First-principles data

Crystal; Case; Method; Remark; Result
gaseous AlMe3(SMe2); name: (dimethyl sulfide)trimethylaluminium; G0W0@ωB97X-D3(BJ)//ωB97X-D3(BJ); not checked against measurements; "binding energy of occupied level 8, counted from the highest, with levels of like energy grouped 15.6 eV; binding energy of occupied level 9, counted from the highest, with levels of like energy grouped 16.2 eV; binding energy of occupied level 10, counted from the highest, with levels of like energy grouped 20.6 eV; binding energy of occupied level 11, counted from the highest, with levels of like energy grouped 21.1 eV; binding energy of occupied level 12, counted from the highest, with levels of like energy grouped 23.7 eV; binding energy of occupied level 13, counted from the highest, with levels of like energy grouped 26.0 eV"
a single Ir adatom at a B step (with a triangular microfacet), with Co in every second site of its edge, of Ir(111); -; transition-state theory on PBEsol; "the same calculation in r2SCAN+rVV10 missed its lab check on barriers; the adatom is metastable, as it's lower once it enters or rearranges the surface; the added element's arrangement is assumed"; "hop frequency per pathway along the bottom of the step at 25 °C 0.043 s⁻¹; hop frequency per pathway along the bottom of the step at 100 °C 22 s⁻¹; hop frequency per pathway along the bottom of the step at 250 °C 27000 s⁻¹; hop frequency per pathway along the bottom of the step at 400 °C 1.4e+06 s⁻¹"